{"formula": "Ca3Ag2Zn", "sg": "P4/mmm", "case": "(110) surface, 7.7 Å film", "xc": "DFT (r2SCAN)", "average nearest-neighbor distance ⟨d_NN⟩ [Å]": 3.099, "film thickness measured between the outermost atomic centers [Å]": 5.182, "minimum distance between any two atoms [Å]": 3.019}
{"formula": "CuTi6Te2", "case": "(10-10) film, thickness ≈ 12 Å, indices referred to the ordered cell, Zr substituted for the outermost Ti", "xc": "DFT (PBEsol)", "average nearest-neighbor distance ⟨d_NN⟩ [Å]": 2.625, "thickness between the outermost atoms [Å]": 10.78, "distance from a substituted site to the nearest host atom in the film [Å]": 2.761}
{"formula": "Fe6CoPd5", "sg": "Immm", "case": "(001) surface, 5.6 Å film", "xc": "DFT (PBEsol)", "average nearest-neighbor distance ⟨d_NN⟩ [Å]": 2.502, "film thickness measured between the outermost atomic centers [Å]": 3.822, "minimum distance between any two atoms [Å]": 2.403}
{"formula": "GaCd2CuS4(010) surface", "sg": "Cm, no. 8", "case": "3.9 Å thick film", "xc": "DFT (r2SCAN)", "average nearest-neighbor distance ⟨d_NN⟩ [Å]": 2.260, "film thickness measured between the outermost atomic centers [Å]": 3.143, "minimum distance between any two atoms [Å]": 2.195}
{"formula": "CaO2(010) surface", "sg": "Pna2_1, no. 33", "case": "5.4 Å thick film", "xc": "hybrid DFT (HSE06)", "average nearest-neighbor distance ⟨d_NN⟩ [Å]": 1.732, "film thickness measured between the outermost atomic centers [Å]": 4.093, "minimum distance between any two atoms [Å]": 1.452}
{"formula": "L12 Pd3Ti(311) surface", "case": "7.0 Å thick film", "xc": "DFT (r2SCAN)", "average nearest-neighbor distance ⟨d_NN⟩ [Å]": 2.533, "film thickness measured between the outermost atomic centers [Å]": 5.674, "minimum distance between any two atoms [Å]": 2.432}
{"formula": "Al(001) surface", "sg": "P4_132, no. 213", "case": "5.2 Å thick film", "xc": "DFT (r2SCAN)", "average nearest-neighbor distance ⟨d_NN⟩ [Å]": 2.678, "film thickness measured between the outermost atomic centers [Å]": 4.582, "minimum distance between any two atoms [Å]": 2.641}
{"formula": "Co2Ni2Cu3", "sg": "R-3m", "case": "(0001) surface, 14.3 Å film", "xc": "DFT (r2SCAN)", "average nearest-neighbor distance ⟨d_NN⟩ [Å]": 2.459, "film thickness measured between the outermost atomic centers [Å]": 12.37, "minimum distance between any two atoms [Å]": 2.442}
{"formula": "L12 SnPt3(311) surface", "sg": "Pm-3m, no. 221", "case": "6.0 Å thick film", "xc": "DFT (r2SCAN)", "average nearest-neighbor distance ⟨d_NN⟩ [Å]": 2.682, "film thickness measured between the outermost atomic centers [Å]": 4.917, "minimum distance between any two atoms [Å]": 2.637}
{"formula": "AlCr4(110) surface", "sg": "I4/m, no. 87", "case": "4.5 Å thick film", "xc": "DFT (PBEsol)", "remark": "doubtful", "average nearest-neighbor distance ⟨d_NN⟩ [Å]": 2.236, "film thickness measured between the outermost atomic centers [Å]": 3.616, "minimum distance between any two atoms [Å]": 2.151}
{"formula": "GaRh3(111) surface", "sg": "Pm-3m, no. 221", "case": "10.9 Å thick film", "xc": "DFT (r2SCAN)", "average nearest-neighbor distance ⟨d_NN⟩ [Å]": 2.649, "film thickness measured between the outermost atomic centers [Å]": 8.837, "minimum distance between any two atoms [Å]": 2.635}
{"formula": "PdHf2Si2(100) surface", "sg": "Immm, no. 71", "case": "3.8 Å thick film", "xc": "DFT (r2SCAN)", "average nearest-neighbor distance ⟨d_NN⟩ [Å]": 2.535, "film thickness measured between the outermost atomic centers [Å]": 2.189, "minimum distance between any two atoms [Å]": 2.449}
{"formula": "Rh6Hf2C(111) surface", "sg": "Fm-3m, no. 225", "case": "4.6 Å thick film", "xc": "DFT (r2SCAN)", "average nearest-neighbor distance ⟨d_NN⟩ [Å]": 2.171, "film thickness measured between the outermost atomic centers [Å]": 2.216, "minimum distance between any two atoms [Å]": 2.024}
{"formula": "Y5RhPd4", "sg": "P4/mmm", "case": "(101) surface, 10.1 Å film", "xc": "DFT (r2SCAN)", "average nearest-neighbor distance ⟨d_NN⟩ [Å]": 2.858, "film thickness measured between the outermost atomic centers [Å]": 9.273, "minimum distance between any two atoms [Å]": 2.654}
{"formula": "Pd2SrSb2", "case": "(100) film, ≈14 Å thick, Pd → Cu substitution at the outermost Pd sites", "xc": "DFT (PBEsol)", "average nearest-neighbor distance ⟨d_NN⟩ [Å]": 2.746, "thickness between the outermost atoms [Å]": 12.02, "distance from a substituted site to the nearest host atom in the film [Å]": 2.575}
{"formula": "CaPd2Zn2", "sg": "I4/mmm", "case": "(100) surface, 6.1 Å film", "xc": "DFT (r2SCAN)", "average nearest-neighbor distance ⟨d_NN⟩ [Å]": 2.602, "film thickness measured between the outermost atomic centers [Å]": 4.460, "minimum distance between any two atoms [Å]": 2.458}